Computed values

At the HSE06@PBE level, Cd3SiGe2N6 [C2/m, no. 12] shows a computed smallest direct gap of 2.352 eV.
According to HSE06@PBE, Sn4SSe2Te [Cm, no. 8] (remark: doubtful: the gap is so narrow that the bands may be crossed or inverted) has a computed smallest direct gap of 0.189 eV.